Computed values

| compound | system | theory | remark | initial-state part of the I 3d5/2 shift (relative to I bonded to Ti in gaseous titanium tetraiodide) [eV] |
|---|---|---|---|---|
| Cl/Si(100)-(2×1) (1 ML, one Cl per dimer atom) | I atom (in I3Ti; bonded to Ti; one of 3 alike) of reacted TiI4 (split into ClI3Ti (with Cl from the slab, with no bond to the surface) and I (on Si)), coverage 0.85 per nm² | r2SCAN ΔSCF on r2SCAN+rVV10 geometries | not checked against measurements; other products may be lower | 0.17 |